Zr4CuZnGa2 (space group R-3m, rhombohedral) | optB88-vdW (remark: doubtful: it includes the strain energy of another functional's geometry) | heat of formation: -0.35 eV/atom
SrAgIn2Sn (space group I4mm, tetragonal) | r2SCAN+SOC | heat of formation: -0.44 eV/atom
AgCuCdSnSe2S2 (space group P-4, tetragonal), superlattice, 2/2 stacking | PBEsol | heat of formation: -0.34 eV/atom
Pd6AlIn (space group Fm-3m), 1 + 1 superlattice | HSE06 | heat of formation: -0.66 eV/atom
ordered V2In0.5Ga0.5C (space group P-3m1, trigonal), superlattice, 2/2 stacking | PBEsol | heat of formation: -0.51 eV/atom
LaPdAl2 (space group Cmcm, orthorhombic) | r2SCAN-L (remark: doubtful: it includes the strain energy of another functional's geometry) | heat of formation: -0.75 eV/atom
MnMoIr6 (space group P-3m1), 2 + 2 superlattice | PET-OMat-S (machine-learned potential) | heat of formation: -0.26 eV/atom
L12 NbIr3 | optPBE-vdW | heat of formation: -0.63 eV/atom
W2IrPt (space group Pmm2, orthorhombic), superlattice, 3/3 stacking | PBEsol | heat of formation: -0.31 eV/atom
PtTe (space group P63/mmc) | SevenNet-l3i5 (machine-learned potential) | heat of formation: -0.23 eV/atom
Cu5In (space group P-62m) | PBEsol | heat of formation: 0.01 eV/atom
Cu2Ni2InSb (space group Imm2, orthorhombic), superlattice, 1/1 stacking | PBEsol | heat of formation: 0.03 eV/atom
SrAgBi (space group P63mc) | r2SCAN | heat of formation: -0.72 eV/atom
Hf3Zr3Pt4Ni2 (space group P-1), 2 + 2 superlattice | LDA (remark: doubtful: it includes the strain energy of another functional's geometry) | heat of formation: -0.89 eV/atom
Co2Ir2Rh (space group P4/n, tetragonal), superlattice, 2/2 stacking | r2SCAN | heat of formation: 0.04 eV/atom
Sr2CoGe (space group R3m) | HSE06 (remark: doubtful: it includes the strain energy of another functional's geometry) | heat of formation: -0.02 eV/atom